Within WC, LuAgSn [P-62m] is found to have a density of states within about 0.4 eV of the Fermi energy of 0.197 states/eV per atom.
A neutral Cu-on-Al antisite in CaCu2Al [P63/mmc] (32-atom cell) was studied in PBEsol, where its density of states within about 0.4 eV of the Fermi energy equals 0.457 states/eV per atom.
Sc substituting for Hf in HfVCo4 [F-43m] (1 in 4) was studied in PBEsol, where its density of states within about 0.4 eV of the Fermi energy equals 1.601 states/eV per atom, its electron spin polarization in an energy window around E<sub>F</sub> equals -12.98 % and its largest on-site spin moment equals 0.424 μ_B.
Mn substituting for Ta (site 1 of 2) in TiTaC2 [R-3m] (25% Mn) was studied in PBEsol, where its density of states within about 0.4 eV of the Fermi energy equals 0.287 states/eV per atom, its electron spin polarization in an energy window around E<sub>F</sub> equals -10.52 %, its total spin moment m<sub>s</sub> of the cell equals 2.086 μ_B and its largest on-site spin moment equals 1.994 μ_B.
Within HSE06, In substituting for Al in C11b Cr2Al [I4/mmm] (1 in 9) (remark: doubtful: the average over energy may be far from the value at the Fermi level itself, and can even change the other way) is found to have a density of states within about 0.4 eV of the Fermi energy of 0.462 states/eV per atom.
Pb substituting for As (4-fold site) in Rh<sub>4</sub>TiCa<sub>2</sub>As<sub>3</sub> [P-4m2] (1 out of 9) was studied in PBEsol, where its density of states within about 0.4 eV of the Fermi energy equals 0.630 states/eV per atom.
Within PBEsol, Ga<sub>3</sub>InN<sub>2</sub>As<sub>2</sub> [Pm] is found to have a density of states within about 0.4 eV of the Fermi energy of 0.110 states/eV per atom.
Within r2SCAN, InAu2Sb [Pmma] is found to have a density of states within about 0.4 eV of the Fermi energy of 0.363 states/eV per atom.